Simulation summary

We ran r2SCAN+rVV10 with HSE06 band edges on cubic Cu(100) on tetragonal Ca4As2O(001) (remark: this method failed a lab check: a barrier's change between two metals on one substrate) and found that its n-type Schottky barrier is 0.421 eV and its p-type Schottky barrier is 1.44 eV.